Simulation summary

| Compound | Method | Remark | Result |
|---|---|---|---|
| surface reaction HF_ads + O_ads → OH_ads + F_ads on Rh(211) | harmonic transition-state theory on optB88-vdW//rev-vdW-DF2 | the same calculation in rev-vdW-DF2 missed its lab check on barriers | log10(k_rev/s⁻¹) at 300 °C, per site at unit coverages 6.8 |
| splitting of chemisorbed SiBr2I2 into adsorbed SiBrI2 and a bromine adatom on Si-terminated MoSi2(112) with the tetragonal structure | harmonic transition-state theory on RPBE//rev-vdW-DF2 | the barrier may be far too high, as the path may not begin at the reactant's lowest pose; the saddle is mainly another motion than the bond's breaking | log10(k_rev/s⁻¹) at 300 °C, per site at unit coverages -3.0; log10 of the reactive sticking coefficient at 300 °C -9.3 |
| *Mo(CH3)Cl4 + *H → *MoCl4 + *CH4 on Mo(110) | harmonic transition-state theory on rev-vdW-DF2 | this method missed its lab check on barriers; the path may rise further; only an estimate, as no saddle converged; a reactant or product has no intact minimum; further bonds break past the saddle | log10(k_rev/s⁻¹) at 300 °C, per site at unit coverages 3.5 |
| RuH2(PF3)2* dissociation into RuH2(PF3)* and PF3* on Ru(0001) | harmonic transition-state theory on r2SCAN+rVV10//rev-vdW-DF2 | the same calculation in rev-vdW-DF2 missed its lab check on barriers; an earlier saddle may be higher | log10(k_rev/s⁻¹) at 300 °C, per site at unit coverages 8.5 |